bare tungsten(110), reaction MoCp2H2 → C10H11Mo* + H* (by C-H scission; MoCp2H2 = bis(cyclopentadienyl)dihydridomolybdenum) at a full inhibitor layer of bis(dimethylamino)dimethylsilane (bound by SiMe2(NMe2)2 → SiC4H12N* + C2H6N*; 1.3 per nm²), 1.48 nm² supercell, gas pressure 10 Pa / transition-state theory on optB88-vdW//r2SCAN+rVV10 (remark: not checked against measurements; an unconfirmed saddle; assumes that the H is carried off; other bonds change too; the inhibitors move aside, over an unknown barrier; the top may be a constrained point on the way into the layer; with estimated vibrations) / common logarithm of the net per-site reaction rate in s⁻¹ at 150 °C, competition from other reactions ignored: -4.6 / common logarithm of the net per-site reaction rate in s⁻¹ at 250 °C, competition from other reactions ignored: -3.9 / common logarithm of the net per-site reaction rate in s⁻¹ at 350 °C, competition from other reactions ignored: -3.4
amorphous HfO2 surface with an OH density of 6.7 nm⁻², reaction HfCl4 → HfCl3* + Cl* at a full inhibitor layer of methanethiol (bound by MeSH + OH* → CH3S* + H2O; 3.3 per nm²), in-plane cell area 1.19 nm² / r2SCAN+rVV10 (remark: not checked against measurements; from a constrained structure, not a true saddle; one patch of a glass that a learned potential made; the constraint may raise the top) / apparent barrier (transition state vs. separated reactants): -0.80 eV / barrier height measured from the adsorbed state: 0.76 eV / transition-state destabilization by the inhibitor (positive if raised), inhibited minus uninhibited surface at their respective best sites: 1.47 eV
clean TiN(100) surface, reaction Mo(CO)6 → Mo(CO)5* + CO* at a full inhibitor layer of trimethoxy(phenyl)silane (bound by SiPh(OMe)3 → SiC8H11O2* + CH3O*; 1.1 per nm²), 1.78 nm² supercell, gas pressure 10 Pa / transition-state theory on r2SCAN+rVV10 (remark: not checked against measurements; from a constrained structure, not a true saddle; with estimated vibrations) / log10(k_rev/s⁻¹) at 250 °C: 7.3 / log10 of the one-way (forward) rate per site in s⁻¹ at 250 °C, with no reverse reaction: 4.2
Si(100)-(2×1):NH2,H (one pair per dimer, NH2 confined to one side of the dimer row), in-plane cell area 1.18 nm² / HSE06-D3(BJ)//r2SCAN+rVV10 / conduction band minimum of the slab relative to vacuum: -2.86 eV
bare amorphous Al2O3, reaction SiMe3(NMe2) → SiC4H12N* + CH3* (SiMe3(NMe2) = (dimethylamino)trimethylsilane), 1.11 nm² cell, gas at 10 Pa / transition-state theory on r2SCAN+rVV10 (remark: this method missed its lab check on sticking probabilities; one patch of a glass that a learned potential made; the product can fall back, so it assumes a further step that takes 1 s) / common logarithm of the net per-site reaction rate in s⁻¹ at 150 °C, competition from other reactions ignored: 0.4 / common logarithm of the net per-site reaction rate in s⁻¹ at 250 °C, competition from other reactions ignored: 2.6 / common logarithm of the net per-site reaction rate in s⁻¹ at 350 °C, competition from other reactions ignored: 3.3 / common logarithm of the net per-site reaction rate in s⁻¹ at 450 °C, competition from other reactions ignored: 1.2
bare copper(111), reaction [C7H5O2]* + HfCl4 → Cl* + [C7H5O2]HfCl3* at a full inhibitor layer of benzoic acid (bound by PhCOOH → C7H5O2* + ½ H2; 5.4 per nm²), less one molecule per cell,, 1.48 nm² supercell, gas pressure 10 Pa / transition-state theory on rev-vdW-DF2//r2SCAN+rVV10 (remark: not checked against measurements; from a constrained structure, not a true saddle; the top may be a constrained point on the way into the layer; with estimated vibrations) / common logarithm of the net per-site reaction rate in s⁻¹ at 150 °C, competition from other reactions ignored: -11.6 / common logarithm of the net per-site reaction rate in s⁻¹ at 250 °C, competition from other reactions ignored: -9.3 / common logarithm of the net per-site reaction rate in s⁻¹ at 350 °C, competition from other reactions ignored: -7.7
(0001)-oriented Ru with a (2×2) superstructure of hcp-bound O (one O per four surface Ru atoms), reaction MoCl5 → MoCl4* + Cl* at a full inhibitor layer of (dimethylamino)trimethylsilane (bound by SiMe3(NMe2) → SiC3H9* + C2H6N*; 1.1 per nm²), less one molecule per cell,, 1.76 nm² supercell, gas pressure 10 Pa / transition-state theory on rev-vdW-DF2//r2SCAN+rVV10 (remark: not checked against measurements; an unconfirmed saddle; other bonds change too; with estimated vibrations) / Ea(from adsorbed state, 400 °C) in the Arrhenius rate law: 0.39 eV / log10 of the surface reaction rate constant relative to the adsorbed state, k in s⁻¹, T = 400 °C: 10.3 / log10(k_rev/s⁻¹) at 400 °C: 8.0 / log10 of the one-way (forward) rate per site in s⁻¹ at 400 °C, with no reverse reaction: 4.1
methylated amorphous SiO2 (a model of SiOCH), with 2.8 Si-CH3 and 1.4 OH per nm², tris(tert-butoxy)(hydroxy)silane adsorbed on a full inhibitor layer of (dimethylamino)trimethylsilane (bound by SiMe3(NMe2) + H* → SiC3H9* + C2H7N; 0.7 per nm²), 1.45 nm² cell, gas at 10 Pa / transition-state theory on ωB97M-V//r2SCAN+rVV10 (remark: not checked against measurements; one patch of a glass that a learned potential made; the slab may have a lower form; with estimated vibrations) / log₁₀ of the equilibrium fractional surface coverage of the undissociated molecule at 250 °C, reactions excluded: -6.6
bare cubic TaN(100), distorted, tetrakis(dimethylamido)hafnium adsorbed, 1.54 nm² cell, gas at 10 Pa / transition-state theory on r2SCAN+rVV10 (remark: not checked against measurements; a structure isn't fully relaxed; includes a rearrangement of the surface; the ideal slab's distortion is peculiar to this cell) / log₁₀ of the equilibrium fractional surface coverage of the undissociated molecule at 250 °C, reactions excluded: 0.0
amorphous Si3N4 with 4.3 NH2 and 4.3 NH per nm², reaction N-H* + Y(MeCp)3 → N-Y(MeCp)2* + MeCpH (Y(MeCp)3 = tris(methylcyclopentadienyl)yttrium), 1.16 nm² cell, gas at 10 Pa / transition-state theory on ωB97M-V//r2SCAN+rVV10 (remark: r2SCAN+rVV10 missed its lab check on sticking probabilities; its edge-sharing tetrahedra may be unusually reactive; one patch of a glass that a learned potential made; the reference surface relaxed to a lower form; the slab has a lower form) / common logarithm of the net per-site reaction rate in s⁻¹ at 150 °C, competition from other reactions ignored: -2.6 / common logarithm of the net per-site reaction rate in s⁻¹ at 250 °C, competition from other reactions ignored: -0.3 / common logarithm of the net per-site reaction rate in s⁻¹ at 350 °C, competition from other reactions ignored: -0.6 / common logarithm of the net per-site reaction rate in s⁻¹ at 450 °C, competition from other reactions ignored: -0.8
amorphous WO3 with 4.1 OH per nm² (a model of tungsten's native oxide), carrying the product of Mo(PhEt)2 → Mo(PhEt)* + PhEt, reaction Mo(PhEt)* + H2 → MoH(PhEt·H)*, 1.46 nm² supercell, gas pressure 10 Pa / transition-state theory on optB88-vdW//r2SCAN+rVV10 (remark: not checked against measurements; a higher saddle may lie on the way; a lower path may exist; one patch of a glass that a learned potential made; the precursor's own reaction is doubtful; the product can fall back, so it assumes a further step that takes 1 s; with estimated vibrations) / common logarithm of the net per-site reaction rate in s⁻¹ at 150 °C, competition from other reactions ignored: -11.5 / common logarithm of the net per-site reaction rate in s⁻¹ at 250 °C, competition from other reactions ignored: -11.3 / common logarithm of the net per-site reaction rate in s⁻¹ at 350 °C, competition from other reactions ignored: -11.1 / common logarithm of the net per-site reaction rate in s⁻¹ at 450 °C, competition from other reactions ignored: -11.0